Formula	Space group	Method	Result
SrSbO2F	P21/m	r²SCAN shifted to the HSE06 gap	refractive index at long wavelengths 1.80; electronic permittivity 3.23; refractive index at 589 nm 1.84; birefringence at long wavelengths 0.116; birefringence at 589 nm 0.133; Abbe number 26
C₁₂H₁₆Cl₂O₂	P2₁/c	r²SCAN+rVV10 shifted to the HSE06 gap	refractive index at long wavelengths 1.69; electronic permittivity 2.87; refractive index at 589 nm 1.72; birefringence at long wavelengths 0.079; birefringence at 589 nm 0.087; Abbe number 30
perovskite CaCrO₃	-	r²SCAN+U shifted to the HSE06 gap	refractive index at long wavelengths 2.58; electronic permittivity 6.64; refractive index at 589 nm 3.06; birefringence at long wavelengths 0.209; birefringence at 589 nm 0.374; onset of direct absorption at 1 per μm 2.34 eV
KPZn	P6₃/mmc	r²SCAN shifted to the HSE06 gap	refractive index at long wavelengths 2.60; electronic permittivity 6.75; refractive index at 589 nm 2.97; birefringence at long wavelengths 0.636; birefringence at 589 nm 0.955; onset of direct absorption at 1 per μm 1.72 eV
Tl3Pu2SbSe6	C2/m	r²SCAN+rVV10 shifted to the HSE06 gap	refractive index at long wavelengths 3.16; electronic permittivity 9.98; refractive index at 589 nm 3.84; birefringence at long wavelengths 0.080; birefringence at 589 nm 0.272; onset of direct absorption at 1 per μm 1.42 eV
RbNaTa2O6	P4/mmm	r²SCAN shifted to the HSE06 gap	refractive index at long wavelengths 2.11; electronic permittivity 4.44; refractive index at 589 nm 2.18; birefringence at long wavelengths 0.003; birefringence at 589 nm 0.004; Abbe number 22
Ni₂O₇PV	Cm	r²SCAN+U shifted to the HSE06 gap	refractive index at long wavelengths 2.03; electronic permittivity 4.11; refractive index at 589 nm 2.10; birefringence at long wavelengths 0.101; birefringence at 589 nm 0.117; Abbe number 19
CrF₂K₅O₄	Amm2	r²SCAN+U shifted to the HSE06 gap	refractive index at long wavelengths 1.59; electronic permittivity 2.52; refractive index at 589 nm 1.61; birefringence at long wavelengths 0.011; birefringence at 589 nm 0.017; onset of direct absorption at 1 per μm 3.95 eV
Ca2ScAlS5	Cmc21	r²SCAN shifted to the HSE06 gap	refractive index at long wavelengths 2.32; electronic permittivity 5.38; refractive index at 589 nm 2.43; birefringence at long wavelengths 0.020; birefringence at 589 nm 0.028; Abbe number 15
La2Be2SiO7	P-421m	r²SCAN shifted to the HSE06 gap	refractive index at long wavelengths 1.83; electronic permittivity 3.34; refractive index at 589 nm 1.85; birefringence at long wavelengths 0.028; birefringence at 589 nm 0.030; Abbe number 58
Bi₂Cs₂Rb₂Zn	R3̄m	r²SCAN+rVV10 shifted to the HSE06 gap	refractive index at long wavelengths 2.46; electronic permittivity 6.05; refractive index at 589 nm 3.38; birefringence at long wavelengths 0.567; birefringence at 589 nm 1.723; onset of direct absorption at 1 per μm 1.72 eV
F₅MgV	P2₁/c	r²SCAN+U shifted to the HSE06 gap	refractive index at long wavelengths 1.48; electronic permittivity 2.18; refractive index at 589 nm 1.49; birefringence at long wavelengths 0.050; birefringence at 589 nm 0.052; Abbe number 62
BrI₃Rb₂Sn	Immm	r²SCAN+rVV10 shifted to the HSE06 gap	refractive index at long wavelengths 2.30; electronic permittivity 5.31; refractive index at 589 nm 2.28; birefringence at long wavelengths 0.545; birefringence at 589 nm 0.286; onset of direct absorption at 1 per μm 1.21 eV
LiSrAcS3	P21/m	r²SCAN+rVV10 shifted to the HSE06 gap	refractive index at long wavelengths 2.16; electronic permittivity 4.66; refractive index at 589 nm 2.25; birefringence at long wavelengths 0.053; birefringence at 589 nm 0.059; Abbe number 17
FrY3F10	Fm-3m	r²SCAN shifted to the HSE06 gap	refractive index at long wavelengths 1.57; electronic permittivity 2.46; refractive index at 589 nm 1.58; Abbe number 94; onset of direct absorption at 1 per μm 9.21 eV; computed onset above band gap 0.07 eV
Cl₈Cu₂HfRb	P1̄	r²SCAN+rVV10 shifted to the HSE06 gap	refractive index at long wavelengths 2.06; electronic permittivity 4.24; refractive index at 589 nm 1.77; birefringence at long wavelengths 0.473; birefringence at 589 nm 0.201; onset of direct absorption at 1 per μm 1.09 eV
Ba₃C₈O₁₆Sr	P1	r²SCAN shifted to the HSE06 gap	refractive index at long wavelengths 1.62; electronic permittivity 2.64; refractive index at 589 nm 1.64; birefringence at long wavelengths 0.252; birefringence at 589 nm 0.269; Abbe number 51
Br₆Cu₂HgK₂	C2/m	r²SCAN+rVV10 shifted to the HSE06 gap	refractive index at long wavelengths 2.16; electronic permittivity 4.67; refractive index at 589 nm 2.46; birefringence at long wavelengths 0.165; birefringence at 589 nm 0.184; onset of direct absorption at 1 per μm 1.51 eV
CsLuS2	P63/mmc	r²SCAN+rVV10 shifted to the HSE06 gap	refractive index at long wavelengths 2.20; electronic permittivity 4.83; refractive index at 589 nm 2.29; birefringence at long wavelengths 0.042; birefringence at 589 nm 0.051; Abbe number 17
Am₃Ba₄NaO₁₂	Im3̄m	r²SCAN shifted to the HSE06 gap	refractive index at long wavelengths 2.07; electronic permittivity 4.28; refractive index at 589 nm 2.13; Abbe number 23; onset of direct absorption at 1 per μm 3.28 eV; computed onset above band gap 0.06 eV
PdS₄Sn	C2/m	r²SCAN+rVV10 shifted to the HSE06 gap	refractive index at long wavelengths 3.49; electronic permittivity 12.2; refractive index at 589 nm 4.76; birefringence at long wavelengths 0.272; birefringence at 589 nm 0.435; onset of direct absorption at 1 per μm 1.68 eV
S₃SeSn₂	Pmn2₁	r²SCAN+rVV10 shifted to the HSE06 gap	refractive index at long wavelengths 2.73; electronic permittivity 7.46; refractive index at 589 nm 3.02; birefringence at long wavelengths 0.122; birefringence at 589 nm 0.133; onset of direct absorption at 1 per μm 2.25 eV
AmO₉P₃	C222₁	r²SCAN shifted to the HSE06 gap	refractive index at long wavelengths 1.60; electronic permittivity 2.56; refractive index at 589 nm 1.61; birefringence at long wavelengths 0.026; birefringence at 589 nm 0.027; Abbe number 81
SrLa2SnO6	R-3	r²SCAN shifted to the HSE06 gap	refractive index at long wavelengths 1.95; electronic permittivity 3.81; refractive index at 589 nm 1.99; birefringence at long wavelengths 0.057; birefringence at 589 nm 0.060; Abbe number 38